Simulation summary

formula & system & theory & remark & result \\
\hline
amorphous Al2O3 with 7.2 OH per nm², carrying the product of O-H* + MoO2Br2 → O-MoO2Br* + HBr & reaction MoO2Br* + H2 → MoHO2* + HBr, 1.11 nm² cell, gas at 10 Pa & transition-state theory on ωB97M-V//r2SCAN+rVV10 & not checked against measurements; one patch of a glass that a learned potential made; the slab has a lower form & Arrhenius activation energy of the reaction from the adsorbed state (250 °C) 1.78 eV; log10 of the rate constant of the reaction from the adsorbed state in s⁻¹ (250 °C) -6.5; log10 of the reverse rate constant in s⁻¹ (250 °C) 4.2; Arrhenius activation energy of desorption of the gaseous product (250 °C) 0.23 eV; log10 of the rate constant of desorption of the gaseous product in s⁻¹ (250 °C) 12.0; log10 of the reaction probability per collision (250 °C) -19.3 \\
a-Si$_{3}$N$_{4}$ surface bearing 4.3 NH$_{2}$ groups and 4.3 NH groups per nm² & reaction [C2H4S2]H* + Ru(EtCp)2 → [C2H4S2]Ru(EtCp)* + EtCpH (Ru(EtCp)2 = bis(ethylcyclopentadienyl)ruthenium) at a full inhibitor layer of 1,2-ethanedithiol (bound by ethanedithiol + NH2* → C2H5S2* + NH3; 3.4 per nm²), less one molecule per cell,, 1.16 nm² surface unit cell, gas-phase pressure of 10 Pa & transition-state theory on HSE06-D3(BJ)//r2SCAN+rVV10 & not checked against measurements; a lower path may exist; its edge-sharing tetrahedra may be unusually reactive; one patch of a glass that a learned potential made; the reference layer relaxed to a lower form; the slab has a lower form; with estimated vibrations & Arrhenius activation energy of the reaction from the adsorbed state (250 °C) 1.77 eV; log10 of the rate constant of the reaction from the adsorbed state in s⁻¹ (250 °C) -3.2; log10 of the reverse rate constant in s⁻¹ (250 °C) 4.0; log10 of the forward rate per site in s⁻¹, ignoring the reverse reaction (250 °C) -9.5 \\
methylated amorphous SiO2 (a model of SiOCH), with 2.8 Si-CH3 and 1.4 OH per nm² & reaction Ru(tmm)(CO)3 → Ru(tmm)(CO)2* + CO (Ru(tmm)(CO)3 = tricarbonyl(trimethylenemethane)ruthenium) at a full inhibitor layer of (tert-butyl)(dimethylamino)dimethylsilane (bound by SiMe2(tBu)(NMe2) + H* → SiC6H15* + C2H7N; 0.7 per nm²), 1.45 nm² cell, gas at 10 Pa & transition-state theory on rev-vdW-DF2//r2SCAN+rVV10 & not checked against measurements; a spectator ligand has slipped on or left its metal; from a constrained structure, not a true saddle; one patch of a glass that a learned potential made; the constraint may raise the top; the slab may have a lower form; the true top may be higher; with estimated vibrations & Arrhenius activation energy of the reaction from the adsorbed state (250 °C) 2.47 eV; log10 of the rate constant of the reaction from the adsorbed state in s⁻¹ (250 °C) -10.7; log10 of the reaction probability per collision (250 °C) -24.4 \\
bare C54-TiSi2(001) & reaction C4H10O3P* + H2 → BuPO3H2 + H* at a full inhibitor layer of butylphosphonic acid (bound by BuPO3H2 → PC4H10O3* + H*; 3.8 per nm²), 1.57 nm² cell, gas at 10 Pa & transition-state theory on optB88-vdW//r2SCAN+rVV10 & r2SCAN+rVV10 missed its lab check on layers' densities and losses; a higher saddle may lie on the way; may be too slow, as its settled product isn't used; the slab has a lower form & Arrhenius activation energy of the reaction from the adsorbed state (250 °C) 0.81 eV; log10 of the rate constant of the reaction from the adsorbed state in s⁻¹ (250 °C) 4.1; log10 of the reverse rate constant in s⁻¹ (250 °C) 12.4; log10 of the reaction probability per collision (250 °C) -33.0 \\
bare (111) face of copper & reaction SiH(NMe2)3 → Si(NMe2)3* + H* (SiH(NMe2)3 = tris(dimethylamino)silane) at a full inhibitor layer of butanethiol (bound by BuSH → C4H9S* + ½ H2; 6.1 per nm²), 1.48 nm² surface unit cell, gas-phase pressure of 10 Pa & transition-state theory on optB88-vdW//r2SCAN+rVV10 & not checked against measurements; a structure isn't fully relaxed; a surface atom is drawn up, over an unknown barrier; from a constrained structure, not a true saddle; its electronic state is in doubt; with estimated vibrations & Arrhenius activation energy of the reaction from the adsorbed state (250 °C) 3.62 eV; log10 of the rate constant of the reaction from the adsorbed state in s⁻¹ (250 °C) -22.8; log10 of the reaction probability per collision (250 °C) -36.0 \\
bare TiN(100) & reaction Ru(cymene)(chd) → Ru(cymene)* + chd* (Ru(cymene)(chd) = (1,3-cyclohexadiene)(p-cymene)ruthenium) at a full inhibitor layer of bis(dimethylamino)dimethylsilane (bound by SiMe2(NMe2)2 → SiC4H12N* + C2H6N*; 1.1 per nm²), less one molecule per cell,, 1.78 nm² cell, gas at 10 Pa & transition-state theory on r2SCAN+rVV10 & not checked against measurements; with estimated vibrations & Arrhenius activation energy of the reaction from the adsorbed state (250 °C) 1.21 eV; log10 of the prefactor of the reaction from the adsorbed state in s⁻¹ (250 °C) 12.6; log10 of the rate constant of the reaction from the adsorbed state in s⁻¹ (250 °C) 0.9; log10 of the reverse rate constant in s⁻¹ (250 °C) -6.7; log10 of the reaction probability per collision (250 °C) -6.0 \\
amorphous HfO$_{2}$ with 6.7×10¹⁴ OH/cm² & reaction O-[C6H12BO2]* + Hf(NMe2)4 → O-Hf(NMe2)3* + [C6H12BO2]NMe2 (Hf(NMe2)4 = tetrakis(dimethylamido)hafnium) at a full inhibitor layer of pinacolborane (bound by HBpin + H* → BC6H12O2* + H2; 3.3 per nm²), less one molecule per cell,, 1.19 nm² surface unit cell, gas-phase pressure of 10 Pa & transition-state theory on optB88-vdW//r2SCAN+rVV10 & not checked against measurements; from a constrained structure, not a true saddle; one patch of a glass that a learned potential made; the true top may be higher; with estimated vibrations & Arrhenius activation energy of the reaction from the adsorbed state (250 °C) 1.63 eV; log10 of the rate constant of the reaction from the adsorbed state in s⁻¹ (250 °C) -8.2; log10 of the reverse rate constant in s⁻¹ (250 °C) 9.3; log10 of the reaction probability per collision (250 °C) -15.9 \\
bare (110) face of tungsten & reaction [C4H11O3Si]H* + HfCp(NMe2)3 → [C4H11O3Si]Hf(C5H5)(NMe2)2* + HNMe2 (HfCp(NMe2)3 = (cyclopentadienyl)tris(dimethylamido)hafnium) at a full inhibitor layer of butyltrihydroxysilane (bound by Si(nBu)(OH)3 → SiC4H11O3* + ½ H2; 5.4 per nm²), 1.48 nm² surface unit cell, gas-phase pressure of 10 Pa & transition-state theory on r2SCAN+rVV10 & not checked against measurements; from a constrained structure, not a true saddle; with estimated vibrations & Arrhenius activation energy of the reaction from the adsorbed state (250 °C) 5.08 eV; log10 of the prefactor of the reaction from the adsorbed state in s⁻¹ (250 °C) 8.2; log10 of the rate constant of the reaction from the adsorbed state in s⁻¹ (250 °C) -40.7; log10 of the reaction probability per collision (250 °C) -55.6 \\